Simulation summary

Calculations on tetragonal HfZr2Sb2 (#127) with r2SCAN yield an electrons per atom (filled shells, Sb 5p) of 3.5 and a band centre from the Fermi level (filled shells, Sb 5p) of -4.10 eV.
Calculations on Sr3Fe2PtO9 (P-3m1) with r2SCAN+U yield an interband ε2 (0.5 eV) of 18, an interband ε2 (0.75 eV) of 14, an interband ε2 (1 eV) of 6.6, an interband ε2 (1.25 eV) of 6.4, an interband ε2 (1.5 eV) of 4.8 and an interband ε2 (2 eV) of 6.4.
With r2SCAN+rVV10, we obtain for monoclinic C17H14BFN2O2 (#4) an electrons per atom (filled shells, C 2p) of 2.8, a band centre from the valence band top (filled shells, C 2p) of -4.96 eV, an electrons per atom (filled shells, H 1s) of 0.7, a band centre from the valence band top (filled shells, H 1s) of -6.72 eV, an electrons per atom (filled shells, B 2p) of 1.2 and a band centre from the valence band top (filled shells, B 2p) of -6.39 eV.
With r2SCAN, we obtain for Ti6Sn2N (Fm-3m) a volume of 16.1 Å³/atom.
Calculations on monoclinic Zr3O3N2 (#8) with r2SCAN shifted to the HSE06 gap yield an onset of direct absorption at 1 per μm of 4.12 eV, a calculated onset above band gap of 0.24 eV, an onset of direct absorption at 10 per μm of 4.16 eV, a direct absorption at 589 nm of 0.00 per μm and an efficiency of an ideal solar cell 0.5 μm thick by direct absorption of 0.0 %.
Calculations on rhombohedral BaCa2YAu4 (#166) with r2SCAN yield an interband ε2 (3 eV) of 8.1 and an interband ε2 (5 eV) of 6.0.
Calculations on Fe5Zn2Al (I4/mmm) with r2SCAN yield an electrons per atom (filled shells, Fe 3d) of 6.8, a band centre from the Fermi level (filled shells, Fe 3d) of -2.69 eV, an electrons per atom (filled shells, Zn 3d) of 9.9, a band centre from the Fermi level (filled shells, Zn 3d) of -7.65 eV, an electrons per atom (filled shells, Al 3p) of 2.7 and a band centre from the Fermi level (filled shells, Al 3p) of -3.89 eV.
With r2SCAN, we obtain for rhombohedral Cu3Al2 (#166) (remark: metallic, and in good metals electrons carry most of the heat) a bulk over shear modulus of 2.83, a longitudinal sound speed of 5.69 km/s, a transverse sound speed of 2.79 km/s, a mean sound speed of 3.13 km/s, a Debye temperature of 401 K and a minimum lattice thermal conductivity of 1.2 W/(m K).
With r2SCAN, we obtain for orthorhombic Ti6Mn5Si (#59) an electrons per atom (filled shells, Ti 3d) of 3.0, a band centre from the Fermi level (filled shells, Ti 3d) of -1.78 eV, an electrons per atom (filled shells, Mn 3d) of 5.9, a band centre from the Fermi level (filled shells, Mn 3d) of -1.68 eV, an electrons per atom (filled shells, Si 3p) of 3.3 and a band centre from the Fermi level (filled shells, Si 3p) of -3.47 eV.
Calculations on CoPt6Cu (P4/mmm) with r2SCAN yield a formation energy of -0.14 eV/atom.
With r2SCAN, we obtain for tetragonal La2Rh4GaP3 (#115) a states at the Fermi level per eV per atom of its element (La 5d) of 0.71, a states at the Fermi level per eV per atom of its element (La 4f) of 0.085, a states at the Fermi level per eV per atom of its element (Rh 4d) of 0.77, a states at the Fermi level per eV per atom of its element (Ga 4s) of 0.061, a states at the Fermi level per eV per atom of its element (Ga 4p) of 0.58 and a states at the Fermi level per eV per atom of its element (P 3p) of 0.38.
With r2SCAN+rVV10, we obtain for monoclinic CsGaSe3 (#14) a mean Bader charge (Cs) of 0.82 e, a mean Bader charge (Ga) of 1.05 e and a mean Bader charge (Se) of -0.63 e.
With r2SCAN, we obtain for cubic NiCuZnGa (#216) an electrons per atom (filled shells, Ga 4s) of 1.4, a band centre from the Fermi level (filled shells, Ga 4s) of -7.64 eV, an electrons per atom (filled shells, Ga 4p) of 3.1 and a band centre from the Fermi level (filled shells, Ga 4p) of -4.17 eV.
Calculations on orthorhombic Pd3CuZn (#63) with r2SCAN yield a mean interband ε2 from 800 to 2500 nm of 33.
Calculations on monoclinic Cs3MoS3 (#12) with r2SCAN+rVV10 yield an electron density of states mass of 4.1 m_e, an effective density of conduction states at 300 K of 2.1e+20 per cm³, a distance to the next conduction band of 0.00 eV, a hole mass of 3.7 m_e, a hole density of states mass of 5.1 m_e and an effective density of valence states at 300 K of 2.9e+20 per cm³.
Calculations on monoclinic AuInAs2 (#10) with HSE06 yield a calculated band gap of 0.00 eV.